Calculated properties

| crystal | space group | theory | result |
|---|---|---|---|
| Ca2PdCu2 | Immm | DFT-r2SCAN | density 5.20 g/cm3; energy above the lowest-energy combination of other phases 34 meV atom⁻¹; cohesive energy of the solid 3.55 eV per atom; density of states at the Fermi level 0.43 per eV per atom |
| Ba<sub>2</sub>IrAu | P-3m1 | DFT-r2SCAN | density 8.82 g/cm3; energy above the lowest-energy combination of other phases 72 meV atom⁻¹; cohesive energy of the solid 4.14 eV per atom; density of states at the Fermi level 0.29 per eV per atom |
| NaCa3RuO6 | R-3c | DFT-r2SCAN | density 4.15 g/cm3; energy above the lowest-energy combination of other phases -27 meV atom⁻¹; cohesive energy of the solid 5.25 eV per atom |
| BaIn<sub>2</sub>As<sub>2</sub> | P2/m | DFT-r2SCAN | density 5.71 g/cm3; energy above the lowest-energy combination of other phases -21 meV atom⁻¹; cohesive energy of the solid 3.32 eV per atom |
| ordered Ta<sub>0.25</sub>Nb<sub>0.75</sub>C | Cmmm | DFT-r2SCAN | density 9.39 g/cm3; energy above the lowest-energy combination of other phases 12 meV atom⁻¹; cohesive energy of the solid 7.85 eV per atom; density of states at the Fermi level 0.33 per eV per atom |
| Ba2CuO3 | Immm | rev-vdW-DF2 | density 6.29 g/cm3; energy above the lowest-energy combination of other phases -38 meV atom⁻¹ |
| ScIn<sub>3</sub>S<sub>6</sub> | I4<sub>1</sub>/amd | DFT-r2SCAN | density 4.07 g/cm3; energy above the lowest-energy combination of other phases 24 meV atom⁻¹; cohesive energy of the solid 3.98 eV per atom |
| NaCd<sub>3</sub>O<sub>4</sub> | Pm-3m | DFT-r2SCAN | density 7.05 g/cm3; energy above the lowest-energy combination of other phases 63 meV atom⁻¹; cohesive energy of the solid 3.13 eV per atom; density of states at the Fermi level 0.43 per eV per atom |